HSE06 hybrid DFT predicts that a near-interfacial As vacancy in the Al2O3/InAs(001) heterostructure (In-terminated substrate) (8.2 Å into the InAs from interface 2, the lower cation-terminated (001) face of InAs against Al2O3, at a site bonded to 4 In) (remark: one site in one model; one charge is only metastable; this method missed its lab check) has an E_T,vert(+3→+2) − E_V(InAs) of 0.76 eV, an E_rel (q: +3 → +2, after the vertical transition) of 0.47 eV, an E_T,vert(+2→+3) − E_V(InAs) of -0.39 eV, an E_rel (q: +2 → +3, after the vertical transition) of 0.68 eV and a ΔQ between the relaxed geometries of charge states +3 and +2 of 8.7 amu^½ Å.